First-principles data

At the WC level, AuAg (P-6m2) shows a mean atomic volume of 17 Å³/atom.